1. [Zn(H₂O)₆]²⁺ + CN⁻ = [Zn(CN)(H₂O)₅]⁺ + H₂O (aqueous), ligand, in any protonation state: cyanide: ωB97M-V/C-PCM//B3LYP-D4 with no outer waters (remark: the same calculation in ωB97M-V/SMD missed its lab check) log10 of the binding constant at 25 °C 10.5
2. the aqueous equilibrium [Fe(H2O)6]³⁺ + C3H4N2 ⇌ [Fe(C3H4N2)(H2O)5]³⁺ + H2O, ligand, in any protonation state: pyrazole: r²SCAN-D4/SMD//B3LYP-D4 with 12 explicit outer waters (remark: the same calculation in ωB97M-V/SMD missed its lab check; the method's mean absolute error on like measurements is 1.9 log units) log10 of the binding constant at 25 °C 1.6
3. reaction [Mn(HO₂)₂(H₂O)₄] + HO₂⁻ ⇌ [Mn(HO₂)₃(H₂O)₃]⁻ + H₂O in aqueous solution, ligand, in any protonation state: peroxide: LC-ωPBE-D3(BJ)/SMD//B3LYP-D4 with no outer waters (remark: the same calculation in ωB97M-V/SMD missed its lab check; the method's mean absolute error on like measurements is 8.8 log units) log10 of the binding constant at 25 °C 4.6
4. ligand substitution reaction [Ru(H₂O)₆]³⁺ + NH₃ → [Ru(NH₃)(H₂O)₅]³⁺ + H₂O in water: LC-ωPBE-D3(BJ)/SMD//B3LYP-D4 with no outer waters (remark: the same calculation in ωB97M-V/SMD missed its lab check; the method's mean absolute error on like measurements is 8.8 log units) log10 of the binding constant at 25 °C 13.3
5. addition of one C₃H₃N₂⁻ ligand to [Cu(H₂O)₄]⁺ in water to form neutral [Cu(C₃H₄N₂)(OH)] with loss of 3 H₂O, ligand, in any protonation state: pyrazole: ωB97M-V/SMD//B3LYP-D4 with 12 explicit outer waters (remark: this method missed its lab check; the method's mean absolute error on like measurements is 1.8 log units) log10 of the binding constant at 25 °C 10.3, standard Gibbs energy of reaction at 25 °C -58.7 kJ/mol
6. ligand substitution reaction [Cr(NH₃)₃(H₂O)₃]³⁺ + NH₃ → [Cr(NH₃)₄(H₂O)₂]³⁺ + H₂O in water: ωB97M-V/SMD//B3LYP-D4 with 12 explicit outer waters (remark: this method missed its lab check; the method's mean absolute error on like measurements is 1.8 log units) log10 of the binding constant at 25 °C 3.9, standard Gibbs energy of reaction at 25 °C -22.4 kJ/mol
7. CN⁻ binding to [Ru(H₂O)₆]³⁺ in water (giving [Ru(CN)(H₂O)₅]²⁺ + H₂O), ligand, in any protonation state: cyanide: PBE0-D3(BJ)/SMD//B3LYP-D4 with no outer waters (remark: the same calculation in ωB97M-V/SMD missed its lab check; the method's mean absolute error on like measurements is 8.8 log units) log10 of the binding constant at 25 °C 30.5
8. binding of Cl⁻ to [TiCl₂(H₂O)₄]²⁺ in aqueous solution to form [TiCl₃(H₂O)₃]⁺ and H₂O: PBE0-D3(BJ)/SMD//B3LYP-D4 with no outer waters (remark: the same calculation in ωB97M-V/SMD missed its lab check; the method's mean absolute error on like measurements is 8.8 log units) log10 of the binding constant at 25 °C 16.6
9. formation of [Ru(C₃H₄N₂)(H₂O)₅]²⁺ from [Ru(H₂O)₆]²⁺ and C₃H₄N₂ in aqueous solution with release of H₂O, ligand, in any protonation state: imidazole: ωB97M-V/SMD//B3LYP-D4 with no outer waters (remark: this method missed its lab check; the method's mean absolute error on like measurements is 8.1 log units) log10 of the binding constant at 25 °C 9.2, standard Gibbs energy of reaction at 25 °C -52.5 kJ/mol
10. addition of one HO₂⁻ ligand to [La(HO₂)₂(H₂O)₅]⁺ in water to form neutral [La(HO₂)₃(H₂O)₃] with loss of 2 H₂O, ligand, in any protonation state: peroxide: ωB97M-V/SMD//B3LYP-D4 with no outer waters (remark: this method missed its lab check; the method's mean absolute error on like measurements is 8.1 log units) log10 of the binding constant at 25 °C 8.6, standard Gibbs energy of reaction at 25 °C -49.3 kJ/mol
11. the aqueous equilibrium [In(H2O)6]³⁺ + C6H4N3⁻ ⇌ [In(C6H4N3)(H2O)5]²⁺ + H2O, ligand, in any protonation state: benzotriazole: PBE0-D3(BJ)/SMD//B3LYP-D4 with 12 explicit outer waters (remark: the same calculation in ωB97M-V/SMD missed its lab check; the method's mean absolute error on like measurements is 2.2 log units) log10 of the binding constant at 25 °C 3.5
12. the aqueous equilibrium [Co(H2O)6]³⁺ + C3H3N2⁻ ⇌ [Co(C3H4N2)(OH)(H2O)4]²⁺ + H2O, ligand, in any protonation state: pyrazole: ωB97M-V/SMD//B3LYP-D4 with 12 explicit outer waters plus a DLPNO-CCSD(T) correction found without them (remark: the same calculation in ωB97M-V/SMD missed its lab check; the method's mean absolute error on like measurements is 2.3 log units) log10 of the binding constant at 25 °C 22.3
13. aqueous equilibrium [Ag(NH3)3]⁺ + NH3 ⇌ [Ag(NH3)4]⁺: PBE0-D3(BJ)/SMD//B3LYP-D4 with no outer waters (remark: the same calculation in ωB97M-V/SMD missed its lab check; the method's mean absolute error on like measurements is 8.8 log units) log10 of the binding constant at 25 °C -1.6
14. the aqueous equilibrium [Ga(H2O)6]³⁺ + C2H8N2 ⇌ [Ga(C2H8N2)(H2O)4]³⁺ + 2 H2O, ligand, in any protonation state: ethylenediamine: r²SCAN-D4/SMD//B3LYP-D4 with 12 explicit outer waters (remark: the same calculation in ωB97M-V/SMD missed its lab check; the method's mean absolute error on like measurements is 1.9 log units; a structure keeps a stray imaginary mode) log10 of the binding constant at 25 °C 12.3
15. ligand substitution reaction [Cr(H₂O)₆]³⁺ + C₆H₅N₃ → [Cr(C₆H₅N₃)(H₂O)₅]³⁺ + H₂O in water, ligand, in any protonation state: benzotriazole: r²SCAN-D4/SMD//B3LYP-D4 with 12 explicit outer waters (remark: the same calculation in ωB97M-V/SMD missed its lab check; the method's mean absolute error on like measurements is 1.9 log units) log10 of the binding constant at 25 °C 0.3
16. complexation equilibrium [Ni(H₂O)₆]²⁺ + C₆H₈N₃O₂⁻ ⇌ [Ni(C₆H₈N₃O₂)(H₂O)₃]⁺ + 3 H₂O in water, ligand, in any protonation state: L-histidinate: r²SCAN-D4/SMD//B3LYP-D4 with 12 explicit outer waters (remark: the same calculation in ωB97M-V/SMD missed its lab check; the method's mean absolute error on like measurements is 1.9 log units) log10 of the binding constant at 25 °C 14.3
17. aqueous equilibrium [ZnF3(H2O)2]⁻ + F⁻ ⇌ [ZnF4]²⁻ + 2 H2O: PBE0-D3(BJ)/SMD//B3LYP-D4 with 12 explicit outer waters (remark: the same calculation in ωB97M-V/SMD missed its lab check; the method's mean absolute error on like measurements is 2.2 log units) log10 of the binding constant at 25 °C -2.2
18. binding of F⁻ to [TiF(H₂O)₅]²⁺ in aqueous solution to form [TiF₂(H₂O)₄]⁺ and H₂O: PBE0-D3(BJ)/SMD//B3LYP-D4 with 12 explicit outer waters (remark: the same calculation in ωB97M-V/SMD missed its lab check; the method's mean absolute error on like measurements is 2.2 log units) log10 of the binding constant at 25 °C 5.0
19. NO₃⁻ binding to [Cr(H₂O)₆]³⁺ in water (giving [Cr(NO₃)(H₂O)₅]²⁺ + H₂O), ligand, in any protonation state: nitrate: r²SCAN-D4/SMD//B3LYP-D4 with 12 explicit outer waters (remark: the same calculation in ωB97M-V/SMD missed its lab check; the method's mean absolute error on like measurements is 1.9 log units) log10 of the binding constant at 25 °C -2.0
20. ligand substitution reaction [Mo(H₂O)₆]³⁺ + NH₂OH → [Mo(NH₂OH)(H₂O)₅]³⁺ + H₂O in water, ligand, in any protonation state: hydroxylamine: ωB97M-V/SMD//B3LYP-D4 with 12 explicit outer waters (remark: this method missed its lab check; the method's mean absolute error on like measurements is 1.8 log units) log10 of the binding constant at 25 °C 4.5, standard Gibbs energy of reaction at 25 °C -25.6 kJ/mol
21. [Fe(H₂O)₆]²⁺ + C₃H₃N₂⁻ = [Fe(C₃H₄N₂)(OH)(H₂O)₄]⁺ + H₂O (aqueous), ligand, in any protonation state: imidazole: r²SCAN-D4/SMD//B3LYP-D4 with no outer waters (remark: the same calculation in ωB97M-V/SMD missed its lab check; the method's mean absolute error on like measurements is 8.8 log units) log10 of the binding constant at 25 °C 12.8
22. displacement of 2 H₂O from aqueous [Fe(H₂O)₆]³⁺ by one H₂P₂O₇²⁻ ion to form [Fe(H₂P₂O₇)(H₂O)₄]⁺, ligand, in any protonation state: pyrophosphate: r²SCAN-D4/SMD//B3LYP-D4 with 12 explicit outer waters (remark: the same calculation in ωB97M-V/SMD missed its lab check; the method's mean absolute error on like measurements is 1.9 log units) log10 of the binding constant at 25 °C 6.7
23. formation of [GaCl₃(H₂O)] from [GaCl₂(H₂O)₄]⁺ and Cl⁻ in aqueous solution with release of 3 H₂O: r²SCAN-D4/SMD//B3LYP-D4 with no outer waters (remark: the same calculation in ωB97M-V/SMD missed its lab check; the method's mean absolute error on like measurements is 8.8 log units) log10 of the binding constant at 25 °C 9.9
24. the aqueous equilibrium [Ni(H2O)6]²⁺ + C6H12NO4⁻ ⇌ [Ni(C6H12NO4)(H2O)2]⁺ + 4 H2O, ligand, in any protonation state: bicinate: PBE0-D3(BJ)/SMD//B3LYP-D4 with 12 explicit outer waters (remark: the same calculation in ωB97M-V/SMD missed its lab check; the method's mean absolute error on like measurements is 2.2 log units) log10 of the binding constant at 25 °C 12.4
25. aqueous equilibrium [Al(C2O4)2(H2O)2]⁻ + C2O4²⁻ ⇌ [Al(C2O4)3]³⁻ + 2 H2O, ligand, in any protonation state: oxalate: ωB97M-V/SMD//B3LYP-D4 with no outer waters (remark: this method missed its lab check; the method's mean absolute error on like measurements is 8.1 log units) log10 of the binding constant at 25 °C 15.5, standard Gibbs energy of reaction at 25 °C -88.6 kJ/mol
26. aqueous equilibrium [CeCl(H2O)7]²⁺ + Cl⁻ ⇌ [CeCl2(H2O)7]⁺: r²SCAN-D4/SMD//B3LYP-D4 with no outer waters (remark: the same calculation in ωB97M-V/SMD missed its lab check; the method's mean absolute error on like measurements is 8.8 log units; Ce's f orbital was held fixed, which can move it by several kJ/mol) log10 of the binding constant at 25 °C 4.8
27. the aqueous equilibrium [Ni(H2O)6]²⁺ + C8H4O4²⁻ ⇌ [Ni(C8H4O4)(H2O)5] + H2O, ligand, in any protonation state: phthalate: PBE0-D3(BJ)/SMD//B3LYP-D4 with no outer waters (remark: the same calculation in ωB97M-V/SMD missed its lab check; the method's mean absolute error on like measurements is 8.8 log units) log10 of the binding constant at 25 °C 13.3
28. the aqueous equilibrium [HfF2(H2O)6]²⁺ + F⁻ ⇌ [HfF3(H2O)5]⁺ + H2O: ωB97M-V/SMD//B3LYP-D4 with 12 explicit outer waters (remark: this method missed its lab check; the method's mean absolute error on like measurements is 1.8 log units) log10 of the binding constant at 25 °C 7.8, standard Gibbs energy of reaction at 25 °C -44.7 kJ/mol
29. [Fe(H₂O)₆]²⁺ + C₂H₂N₃⁻ = [Fe(C₂H₂N₃)(H₂O)₅]⁺ + H₂O (aqueous), ligand, in any protonation state: 1,2,4-triazole: PBE0-D3(BJ)/SMD//B3LYP-D4 with no outer waters (remark: the same calculation in ωB97M-V/SMD missed its lab check; the method's mean absolute error on like measurements is 8.8 log units) log10 of the binding constant at 25 °C 9.4
30. the aqueous equilibrium [Cr(H2O)6]³⁺ + CH2N5⁻ ⇌ [Cr(CH3N5)(OH)(H2O)4]²⁺ + H2O, ligand, in any protonation state: 5-aminotetrazolate: ωB97M-V/SMD//B3LYP-D4 with no outer waters (remark: this method missed its lab check; the method's mean absolute error on like measurements is 8.1 log units) log10 of the binding constant at 25 °C 15.9, standard Gibbs energy of reaction at 25 °C -90.8 kJ/mol
31. ligand substitution reaction [In(H₂O)₆]³⁺ + C₆H₅N₃ → [In(C₆H₅N₃)(H₂O)₅]³⁺ + H₂O in water, ligand, in any protonation state: benzotriazole: r²SCAN-D4/SMD//B3LYP-D4 with 12 explicit outer waters (remark: the same calculation in ωB97M-V/SMD missed its lab check; the method's mean absolute error on like measurements is 1.9 log units) log10 of the binding constant at 25 °C 0.5
32. the aqueous equilibrium [Sn(H2O)5]²⁺ + C3H2O4²⁻ ⇌ [Sn(C3H2O4)(H2O)2] + 3 H2O, ligand, in any protonation state: malonate: DLPNO-CCSD(T)/CBS//B3LYP-D4 plus ωB97M-V/SMD solvation with no outer waters (remark: the same calculation in ωB97M-V/SMD missed its lab check; the method's mean absolute error on like measurements is 9.5 log units) log10 of the binding constant at 25 °C 23.5